transition-state theory on r²SCAN+rVV10 run on clean (111) facet of Cu, triisobutylaluminium adsorbed on a full inhibitor layer of aniline (bound by aniline → C6H6N* + ½ H2; 5.4 per nm²), less one molecule per cell,, supercell area of 1.48 nm² (remark: not checked against measurements; with estimated vibrations) finished: log10 of the molecular desorption rate constant in s⁻¹ at 150 °C = 12.9
transition-state theory on optB88-vdW//r²SCAN+rVV10 run on methylated amorphous SiO2 (a model of SiOCH), with 2.8 Si-CH3 and 1.4 OH per nm², carrying the product of O-H* + Ru(acac)2(CO)2 → O-Ru(acac)(CO)2* + Hacac, H2 adsorbed, 1.45 nm² cell (remark: not checked against measurements; one patch of a glass that a learned potential made; the slab may have a lower form) finished: log10 of the molecular desorption rate constant in s⁻¹ at 150 °C = 12.5
transition-state theory on optB88-vdW//r²SCAN+rVV10 run on clean (110) facet of W, tetrakis(dimethylamido)hafnium adsorbed on a full inhibitor layer of butanethiol (bound by BuSH → C4H9S* + ½ H2; 6.1 per nm²), less one molecule per cell,, supercell area of 1.48 nm² (remark: not checked against measurements; the reference layer relaxed to a lower form; with estimated vibrations) finished: log10 of the molecular desorption rate constant in s⁻¹ at 150 °C = 10.1, log10 of the molecular desorption rate constant in s⁻¹ at 250 °C = 11.8, log10 of the molecular desorption rate constant in s⁻¹ at 350 °C = 13.0